DFT results

LaHg2 [P6/mmm, no. 191] by PBEsol => ρ_calc 11.86 g/cm³, ⟨dNN⟩ 3.054 Å, cell length a 5.011 Å, unit cell dimension c 3.476 Å, average La-site bond length (14 nearest neighbors) 3.390 Å [experiment: a = 4.95, c = 3.63 Å (C32)]